Relaxed structures from a DFT study of interstitial H at the Sb core of the 30° Shockley partial in AlSb (F-43m)

They can include metastable forms and reference structures, such as a clean host or a free molecule. Learned potentials proposed many of the starting structures, and made any amorphous part.

The defect in the dipole's cell (Al288HSb288, charge -2, net moment 1 μB), relaxed in r2SCAN:
577
Lattice="23.3494 -21.4254 1.0394 22.1577 21.4254 -0.9375 0 0 17.4789" pbc="T T T"
Sb 13.612 10.228 -0.414
Al 16.152 11.115 -0.272
Al 31.301 11.147 -0.318
Sb 18.725 6.663 -0.229
Sb 26.316 6.667 -0.182
Al 21.253 7.55 -0.186
Al 28.83 7.556 -0.236
Sb 21.23 10.226 -0.194
Sb 28.797 10.226 -0.234
Al 23.756 11.117 -0.183
Sb 16.183 13.8 -0.238
Al 18.722 14.688 -0.155
Al 26.279 14.689 -0.163
Al 26.389 3.995 -0.126
Sb 23.759 13.792 -0.137
Sb 18.787 17.365 -0.058
Sb 26.303 17.362 -0.069
Al 21.325 18.275 -0.023
Al 29.274 -3.122 0.242
Al 14.131 -3.148 0.264
Sb 34.468 -3.915 0.41
Al 11.689 -6.847 0.517
Al 34.448 -6.621 0.515
Sb 11.706 -4.225 0.547
Sb 9.141 -7.628 0.663
Al 6.653 -3.143 0.813
Al 37.028 -3.07 0.91
Sb 6.656 -0.459 1.054
Al 4.217 0.476 1.097
Sb 44.873 -0.469 1.185
Al 42.383 0.443 1.241
Sb 4.598 3.137 1.334
Sb 37.195 -0.41 1.37
Al 7.177 3.994 1.411
Sb 7.238 6.679 1.499
Al 37.581 4.079 1.62
Sb 37.623 6.739 1.661
Al 9.797 7.527 1.675
Al 12.346 11.157 1.746
Sb 12.421 3.024 1.783
Sb 35.073 3.258 1.81
Sb 14.905 6.652 1.844
Al 32.59 7.621 1.809
Sb 32.574 10.278 1.841
Al 14.947 3.964 1.914
Sb 30.098 6.677 1.94
Al 17.439 7.546 1.942
Sb 17.428 10.229 1.925
Sb 20.076 3.103 2.041
Al 30.162 4.002 2.002
Sb 22.527 6.663 2.006
Al 25.047 7.551 2.003
Sb 25.015 10.223 1.998
Al 19.961 11.117 1.988
Al 27.534 11.111 1.96
Sb 19.978 13.795 2.033
Sb 27.524 13.778 2.004
Sb 32.747 -0.456 2.114
Al 12.791 0.369 2.131
Sb 27.658 3.104 2.062
Al 22.595 3.989 2.064
Al 22.507 14.69 2.058
Al 25.079 18.277 2.14
Sb 10.367 -0.712 2.224
Sb 17.727 -0.463 2.202
Sb 25.313 -0.464 2.205
Al 20.229 0.432 2.193
Al 27.82 0.432 2.171
Sb 22.555 17.366 2.155
Sb 20.395 -18.302 2.4
Al 22.916 -17.396 2.366
Sb 22.993 -14.719 2.443
Al 22.997 -6.694 2.438
Sb 22.937 -4.021 2.358
Al 17.877 -3.131 2.374
Al 25.456 -3.135 2.367
Al 17.977 -13.807 2.507
Al 25.523 -13.829 2.454
Sb 25.551 -11.151 2.478
Sb 17.982 -11.138 2.53
Al 20.499 -10.252 2.479
Al 28.085 -10.267 2.526
Sb 20.478 -7.581 2.454
Sb 28.078 -7.588 2.491
Al 15.429 -6.707 2.531
Sb 15.381 -4.04 2.457
Sb 30.57 -4.017 2.47
Al 33.095 -3.081 2.525
Al 30.611 -6.695 2.571
Al 35.058 0.719 2.618
Sb 33.169 -11.195 2.674
Al 12.947 -10.298 2.676
Sb 12.937 -7.646 2.709
Sb 35.718 -7.566 2.731
Al 10.413 -3.321 2.698
Al 7.878 -6.759 2.868
Sb 7.884 -4.104 2.947
Al 38.267 -6.71 2.976
Sb 38.325 -4.029 3.07
Al 8.115 0.431 3.145
Al 40.887 -3.15 3.176
Sb 3.029 -0.466 3.275
Al 0.553 0.453 3.322
Sb 41.144 -0.48 3.411
Al 38.65 0.396 3.51
Sb 8.49 3.074 3.588
Sb 38.8 3.098 3.756
Al 11.084 3.886 3.912
Sb 11.075 6.598 3.89
Al 36.371 7.614 3.868
Al 33.872 4.181 4.007
Sb 33.832 6.819 4.001
Al 13.609 7.534 4.006
Sb 13.614 10.235 3.957
Al 31.315 11.142 4.049
Sb 16.261 3.098 4.141
Sb 18.727 6.667 4.142
Al 28.836 7.567 4.13
Sb 28.802 10.236 4.134
Al 16.152 11.124 4.099
Sb 16.176 13.81 4.136
Sb 31.43 3.105 4.173
Al 18.788 3.989 4.208
Al 26.387 3.993 4.24
Sb 26.322 6.667 4.185
Al 21.255 7.552 4.184
Sb 21.234 10.229 4.175
Al 23.759 11.121 4.187
Sb 23.77 13.797 4.231
Al 18.716 14.691 4.221
Al 26.292 14.695 4.206
Al 31.528 0.409 4.323
Sb 23.877 3.103 4.259
Sb 18.773 17.368 4.326
Sb 26.339 17.371 4.292
Sb 13.957 -0.484 4.415
Sb 21.53 -0.459 4.378
Sb 29.031 -0.465 4.399
Al 16.454 0.428 4.375
Al 24.034 0.431 4.373
Al 21.31 18.274 4.356
Sb 24.156 -18.294 4.547
Al 21.66 -3.129 4.53
Al 19.144 -17.403 4.602
Al 26.698 -17.392 4.565
Sb 26.781 -14.714 4.644
Al 21.735 -13.828 4.636
Sb 24.265 -7.587 4.632
Al 19.212 -6.693 4.639
Sb 19.153 -4.023 4.56
Sb 26.737 -4.029 4.575
Al 14.113 -3.15 4.639
Al 29.261 -3.128 4.619
Sb 19.216 -14.724 4.676
Al 29.327 -13.837 4.713
Sb 21.755 -11.151 4.662
Sb 29.363 -11.15 4.725
Al 16.724 -10.253 4.726
Al 24.28 -10.262 4.659
Sb 16.701 -7.587 4.707
Al 26.793 -6.703 4.661
Sb 14.218 -11.159 4.838
Al 31.907 -10.267 4.836
Sb 31.921 -7.568 4.78
Sb 34.485 -3.914 4.774
Al 11.659 -6.734 4.891
Al 34.454 -6.622 4.881
Sb 11.631 -4.069 4.923
Sb 9.144 -7.622 5.033
Al 6.708 -3.155 5.176
Al 35.116 0.718 5.233
Al 37.067 -3.105 5.259
Sb 6.885 -0.474 5.341
Al 4.389 0.45 5.414
Sb 44.807 -0.468 5.592
Sb 37.425 -0.478 5.72
Al 42.315 0.443 5.654
Sb 4.63 3.125 5.693
Al 7.202 3.985 5.772
Sb 7.25 6.673 5.858
Al 37.606 4.082 5.96
Sb 37.631 6.743 6.032
Al 9.804 7.526 6.048
Sb 35.116 3.234 6.136
Al 12.347 11.161 6.117
Sb 12.415 3.045 6.168
Sb 14.906 6.657 6.219
Al 32.584 7.635 6.214
Sb 32.572 10.29 6.228
Al 14.95 3.969 6.297
Al 30.152 4.009 6.339
Sb 30.093 6.684 6.31
Al 17.441 7.55 6.313
Sb 17.432 10.232 6.293
Al 27.538 11.117 6.331
Sb 20.086 3.108 6.411
Sb 27.65 3.106 6.431
Al 22.604 3.993 6.434
Sb 22.534 6.667 6.375
Al 25.053 7.554 6.37
Sb 25.02 10.227 6.367
Al 19.966 11.118 6.357
Sb 19.987 13.796 6.399
Sb 27.53 13.785 6.377
Al 22.516 14.693 6.424
Sb 32.963 -0.396 6.468
Al 20.264 0.438 6.547
Sb 22.575 17.369 6.515
Al 25.103 18.282 6.498
Sb 17.771 -0.461 6.554
Sb 25.284 -0.467 6.583
Al 12.662 0.395 6.594
Al 27.779 0.432 6.566
Al 22.906 -17.396 6.742
Sb 22.932 -4.023 6.73
Al 17.881 -3.132 6.735
Al 25.449 -3.136 6.738
Sb 20.38 -18.301 6.776
Sb 22.989 -14.718 6.816
Al 25.519 -13.823 6.828
Sb 25.552 -11.144 6.848
Sb 20.475 -7.58 6.828
Al 22.993 -6.695 6.809
Sb 15.384 -4.038 6.821
Sb 30.594 -3.995 6.834
Al 17.982 -13.804 6.875
Sb 17.983 -11.136 6.905
Al 20.499 -10.251 6.851
Al 28.088 -10.26 6.898
Sb 28.087 -7.578 6.861
Al 15.432 -6.706 6.896
Al 30.623 -6.679 6.938
Al 33.125 -3.047 6.883
Sb 33.172 -11.196 7.044
Al 12.944 -10.288 7.03
Sb 12.935 -7.635 7.04
Sb 35.714 -7.564 7.104
Al 7.885 -6.747 7.242
Al 10.402 -3.24 7.171
Sb 7.89 -4.092 7.341
Al 38.261 -6.705 7.357
Sb 38.306 -4.023 7.468
Al 40.866 -3.14 7.559
Sb 10.442 -0.642 7.562
Sb 3.111 -0.459 7.582
Al 8.066 0.44 7.594
Al 0.621 0.451 7.649
Sb 41.048 -0.463 7.834
Al 38.547 0.471 7.969
Sb 8.476 3.088 7.97
Sb 38.784 3.145 8.14
Al 36.367 7.621 8.238
Al 11.078 3.887 8.302
Al 33.869 4.06 8.35
Sb 11.074 6.6 8.267
Sb 13.615 10.238 8.326
Sb 33.857 6.731 8.361
Al 13.607 7.539 8.379
Al 31.304 11.159 8.422
Sb 16.278 3.101 8.513
Sb 31.394 3.134 8.532
Sb 18.735 6.675 8.512
Al 28.832 7.562 8.503
Sb 21.237 10.235 8.546
Sb 28.8 10.233 8.506
Al 16.156 11.122 8.468
Sb 16.186 13.805 8.501
Al 31.609 0.47 8.611
Sb 23.88 3.104 8.632
Al 18.797 3.999 8.578
Al 26.391 3.998 8.612
Sb 26.318 6.671 8.557
Al 21.262 7.559 8.554
Al 23.763 11.125 8.557
Sb 23.769 13.8 8.602
Al 18.726 14.691 8.585
Al 26.291 14.7 8.576
Sb 29.103 -0.454 8.734
Al 16.534 0.432 8.735
Sb 18.793 17.368 8.682
Sb 26.33 17.373 8.666
Al 21.333 18.276 8.716
Sb 14.064 -0.476 8.753
Sb 21.527 -0.459 8.753
Al 24.025 0.432 8.752
Sb 24.173 -18.295 8.907
Al 26.716 -17.398 8.923
Sb 19.143 -4.021 8.933
Sb 26.747 -4.019 8.941
Al 21.653 -3.13 8.901
Al 19.144 -17.397 8.981
Sb 19.215 -14.719 9.048
Sb 26.789 -14.718 9.005
Al 21.735 -13.825 9.009
Sb 21.759 -11.148 9.032
Al 24.283 -10.258 9.03
Sb 24.271 -7.582 9.001
Al 19.202 -6.692 9.01
Al 26.799 -6.695 9.029
Al 14.122 -3.147 9.008
Al 29.274 -3.122 8.981
Al 29.335 -13.846 9.077
Sb 29.365 -11.157 9.092
Al 16.714 -10.253 9.098
Sb 16.689 -7.585 9.082
Sb 31.916 -7.567 9.149
Sb 34.467 -3.915 9.149
Sb 14.197 -11.137 9.215
Al 31.905 -10.265 9.203
Al 11.692 -6.806 9.262
Al 34.448 -6.621 9.254
Sb 11.684 -4.18 9.286
Sb 9.149 -7.615 9.405
Al 6.685 -3.125 9.553
Al 37.027 -3.071 9.649
Sb 6.78 -0.444 9.767
Al 4.312 0.46 9.812
Sb 44.886 -0.468 9.929
Al 42.392 0.442 9.984
Sb 37.191 -0.41 10.111
Sb 4.618 3.131 10.068
Al 7.196 3.986 10.152
Sb 7.246 6.675 10.234
Al 37.58 4.079 10.36
Sb 37.624 6.739 10.402
Al 9.799 7.536 10.417
Sb 12.44 3.042 10.541
Al 32.592 7.631 10.55
Al 12.348 11.161 10.487
Sb 35.073 3.258 10.55
Sb 14.914 6.667 10.587
Sb 32.575 10.291 10.582
Al 14.96 3.981 10.664
Al 30.163 4.007 10.741
Sb 22.535 6.672 10.747
Sb 30.101 6.683 10.68
Al 17.447 7.558 10.683
Al 25.054 7.559 10.743
Sb 17.434 10.238 10.665
Sb 25.023 10.232 10.738
Al 19.967 11.124 10.728
Al 27.541 11.124 10.7
Sb 27.536 13.793 10.744
Sb 20.088 3.112 10.783
Sb 27.659 3.107 10.801
Al 22.604 3.998 10.804
Sb 19.985 13.802 10.772
Al 22.515 14.697 10.796
Sb 10.394 -0.637 10.869
Sb 17.794 -0.458 10.938
Sb 25.313 -0.461 10.942
Sb 32.744 -0.456 10.853
Al 12.809 0.391 10.941
Al 20.278 0.441 10.928
Al 27.82 0.434 10.91
Sb 22.57 17.372 10.893
Al 25.099 18.283 10.875
Sb 20.399 -18.302 11.139
Al 22.921 -17.397 11.105
Sb 22.937 -4.019 11.096
Al 17.876 -3.128 11.114
Al 25.456 -3.132 11.105
Sb 22.995 -14.72 11.183
Al 17.977 -13.806 11.247
Al 25.526 -13.83 11.194
Sb 25.552 -11.151 11.217
Al 20.5 -10.251 11.219
Sb 20.478 -7.58 11.193
Sb 28.078 -7.588 11.23
Al 22.996 -6.692 11.176
Sb 15.374 -4.026 11.205
Sb 30.569 -4.016 11.209
Sb 17.983 -11.137 11.27
Al 28.085 -10.267 11.264
Al 15.425 -6.692 11.273
Al 30.611 -6.695 11.31
Al 33.094 -3.081 11.265
Sb 33.17 -11.188 11.412
Al 12.939 -10.257 11.426
Al 10.414 -3.2 11.446
Al 35.055 0.719 11.358
Sb 12.92 -7.594 11.472
Sb 35.72 -7.563 11.471
Al 7.889 -6.732 11.609
Al 38.268 -6.708 11.715
Sb 7.907 -4.078 11.692
Sb 38.327 -4.028 11.809
Al 40.89 -3.15 11.915
Al 8.22 0.422 11.923
Sb 3.091 -0.46 11.998
Sb 41.145 -0.48 12.148
Al 0.598 0.449 12.052
Al 38.651 0.395 12.248
Sb 8.497 3.083 12.335
Sb 38.802 3.096 12.493
Sb 11.075 6.611 12.628
Al 36.37 7.619 12.604
Al 11.084 3.901 12.662
Al 33.871 4.182 12.746
Sb 33.833 6.821 12.74
Al 13.609 7.538 12.749
Sb 13.616 10.238 12.698
Al 16.153 11.127 12.84
Al 31.322 11.164 12.789
Sb 16.278 3.11 12.883
Sb 31.43 3.107 12.913
Al 18.797 4.003 12.949
Sb 18.734 6.677 12.883
Sb 26.327 6.674 12.925
Al 21.26 7.56 12.925
Al 28.84 7.577 12.87
Sb 21.238 10.235 12.915
Sb 28.81 10.249 12.874
Al 23.763 11.127 12.927
Sb 16.178 13.813 12.875
Al 26.296 14.701 12.945
Sb 23.881 3.107 13
Al 26.391 3.999 12.98
Sb 23.773 13.802 12.971
Al 18.718 14.693 12.96
Sb 26.343 17.376 13.036
Sb 21.545 -0.456 13.127
Sb 29.027 -0.464 13.139
Al 16.532 0.444 13.097
Al 24.045 0.434 13.117
Al 31.525 0.41 13.063
Sb 18.776 17.37 13.064
Al 21.315 18.276 13.09
Sb 14.069 -0.432 13.162
Sb 24.166 -18.296 13.283
Al 19.146 -17.404 13.341
Al 26.709 -17.398 13.297
Sb 19.156 -4.022 13.298
Sb 26.737 -4.028 13.314
Al 21.663 -3.127 13.269
Sb 19.218 -14.725 13.414
Sb 26.787 -14.718 13.38
Al 21.737 -13.828 13.375
Al 29.331 -13.837 13.447
Sb 21.757 -11.151 13.401
Al 24.281 -10.261 13.398
Sb 16.702 -7.584 13.444
Sb 24.266 -7.585 13.371
Al 19.213 -6.691 13.378
Al 26.794 -6.702 13.4
Al 14.118 -3.089 13.381
Al 29.261 -3.127 13.359
Sb 29.364 -11.15 13.462
Al 16.725 -10.249 13.464
Sb 31.921 -7.566 13.519
Sb 34.486 -3.913 13.514
Sb 14.217 -11.151 13.572
Al 31.907 -10.264 13.576
Al 34.455 -6.621 13.621
Al 11.647 -6.629 13.655
Sb 11.603 -3.938 13.713
Sb 9.154 -7.595 13.775
Al 6.712 -3.149 13.919
Al 37.067 -3.105 13.998
Al 35.114 0.718 13.972
Sb 6.921 -0.473 14.1
Al 4.42 0.447 14.167
Sb 44.821 -0.467 14.314
H 11.135 -0.245 14.301
Al 42.324 0.443 14.385
Sb 4.63 3.125 14.432
Sb 37.424 -0.478 14.458
Al 7.195 3.996 14.502
Sb 7.249 6.681 14.597
Al 37.607 4.08 14.696
Sb 37.633 6.74 14.764
Al 9.804 7.531 14.786
Sb 12.385 3.003 14.897
Sb 35.117 3.234 14.873
Al 12.347 11.162 14.857
Al 14.92 3.933 15.033
Sb 14.895 6.63 14.957
Sb 30.094 6.685 15.048
Al 32.585 7.636 14.952
Sb 17.426 10.222 15.032
Sb 32.573 10.292 14.965
Al 30.152 4.01 15.078
Sb 22.534 6.668 15.115
Al 17.429 7.538 15.052
Al 25.054 7.555 15.11
Sb 25.02 10.228 15.107
Al 19.96 11.113 15.097
Al 27.538 11.118 15.071
Sb 19.983 13.792 15.138
Sb 27.527 13.786 15.119
Sb 32.961 -0.396 15.207
Al 12.408 0.312 15.165
Sb 20.087 3.109 15.152
Sb 27.65 3.106 15.171
Al 22.604 3.994 15.175
Al 22.511 14.691 15.163
Al 25.093 18.282 15.237
Sb 17.789 -0.46 15.301
Sb 25.282 -0.466 15.331
Al 20.275 0.438 15.297
Al 27.778 0.433 15.309
Sb 22.567 17.367 15.255
Sb 20.384 -18.302 15.513
Al 22.91 -17.397 15.477
Al 22.994 -6.694 15.549
Sb 22.932 -4.022 15.47
Al 17.883 -3.13 15.472
Al 25.45 -3.136 15.479
Sb 22.991 -14.719 15.553
Al 17.983 -13.804 15.612
Al 25.521 -13.824 15.563
Sb 17.985 -11.136 15.641
Sb 25.553 -11.145 15.586
Al 20.501 -10.251 15.59
Al 28.089 -10.261 15.636
Sb 20.476 -7.58 15.567
Sb 28.088 -7.579 15.599
Al 15.435 -6.7 15.632
Sb 15.386 -4.036 15.55
Sb 30.594 -3.995 15.573
Al 33.125 -3.047 15.622
Al 30.623 -6.679 15.677
Sb 33.171 -11.192 15.784
Al 12.943 -10.28 15.76
Sb 12.934 -7.624 15.764
Sb 35.715 -7.563 15.844
Al 7.882 -6.745 15.982
Al 10.367 -3.165 16.021
Al 38.261 -6.705 16.097
Sb 7.879 -4.09 16.09
Sb 38.307 -4.022 16.207
Al 40.867 -3.14 16.296
Sb 3.097 -0.458 16.315
Al 7.963 0.439 16.413
Al 0.61 0.451 16.382
Sb 41.051 -0.462 16.564
Al 38.549 0.471 16.704
Sb 8.437 3.089 16.71
Sb 10.338 -0.593 16.83
Sb 38.784 3.146 16.877
Al 11.051 3.867 17.018
Sb 11.064 6.585 17.003
Al 36.369 7.613 16.969
Al 33.869 4.059 17.088
Sb 33.857 6.729 17.097
Al 13.598 7.526 17.113
Sb 16.261 3.076 17.246
Sb 31.394 3.132 17.271
Al 18.781 3.984 17.314
Sb 13.983 -0.501 17.377
Al 31.61 0.469 17.351
Sb 23.878 3.102 17.372
Sb 21.517 -0.46 17.509
Sb 29.104 -0.455 17.475
Al 16.472 0.399 17.451
Al 24.018 0.43 17.501
Sb 24.168 -18.295 17.647
Al 21.653 -3.131 17.642
Al 19.145 -17.397 17.718
Al 26.709 -17.395 17.658
Sb 26.786 -14.716 17.744
Al 21.736 -13.826 17.746
Sb 24.271 -7.583 17.74
Al 19.204 -6.692 17.75
Sb 19.144 -4.021 17.671
Sb 26.747 -4.021 17.681
Sb 19.216 -14.719 17.786
Al 29.332 -13.843 17.815
Sb 29.364 -11.155 17.832
Sb 21.759 -11.149 17.771
Al 16.716 -10.256 17.834
Al 24.284 -10.259 17.768
Sb 16.692 -7.587 17.816
Al 26.799 -6.697 17.768
Sb 14.201 -11.147 17.937
Al 31.905 -10.266 17.944
Sb 31.916 -7.568 17.89
